Computed values

vdW-DF2 gives BiBr3 (P21/c) (-1% uniaxial strain along [010]) an elastic strain energy of 0.216 meV/atom and a uniaxial stress (tension positive) of -0.192 GPa.
PET-OMat-S (machine-learned potential) predicts that Sr2Cu3O5 (Immm) (+0.75% shear strain between [010] and [001]) has an elastic strain energy of 0.182 meV/atom and a shear stress of 0.590 GPa.
MACE-MPA-0 (machine-learned potential) predicts that Ta4Co7Ag (R-3m) (-2% uniaxial strain along [1-100]) has an elastic strain energy of 3.835 meV/atom and a uniaxial stress (tension positive) of -4.608 GPa.
MACE-MPA-0+D3(BJ) (machine-learned potential) gives PrSCl (P4/nmm) (+2.4% shear strain between [110] and [001]) an elastic strain energy of 1.356 meV/atom and a shear stress of 0.801 GPa.
r2SCAN gives NaYCo4O8 (F-43m) (-3% biaxial strain in the (001) plane) an elastic strain energy of 5.878 meV/atom and a mean in-plane normal stress in the tension-positive convention of -3.022 GPa.
MACE-MPA-0 (machine-learned potential) gives Zn5RuSc (P4/mmm) (biaxial ε∥ = -2.4%, (001) plane) (remark: doubtful: it relaxed to a cell whose proportions differ from the given one's by over 8%) an elastic strain energy of 2.745 meV/atom and a mean in-plane normal stress in the tension-positive convention of -0.881 GPa.
r2SCAN gives Cu2NiCoLa2Si4 (P4mm) (biaxial ε∥ = -1.5%, (110) plane) an elastic strain energy of 4.580 meV/atom and a mean in-plane normal stress in the tension-positive convention of -2.957 GPa.
CHGNet 0.3.0 (machine-learned potential) gives PbMoF6 (P312) (+3% uniaxial strain along [0001]) an elastic strain energy of 1.023 meV/atom and a uniaxial stress (tension positive) of 0.608 GPa.
rVV10 gives PtNiO4 (P-3m1) (uniaxially strained by -2% along [0001]) an elastic strain energy of 0.716 meV/atom and a uniaxial stress (tension positive) of -1.063 GPa.
BLYP+D3(BJ) predicts that Hg3MgS4 (R3m) (biaxial ε∥ = +1.6%, (0001) plane) has an elastic strain energy of 3.414 meV/atom and a mean in-plane normal stress in the tension-positive convention of 1.305 GPa.
MACE-MPA-0 (machine-learned potential) gives Pt7Fe2 (P-31m) (uniaxially strained by +1% along [0001]) an elastic strain energy of 1.252 meV/atom and a uniaxial stress (tension positive) of 2.659 GPa.
r2SCAN+D3(BJ) predicts that 21H-silicon carbide (biaxial ε∥ = -1.5%, (0001) plane) has an elastic strain energy of 9.427 meV/atom and a mean in-plane normal stress in the tension-positive convention of -10.13 GPa.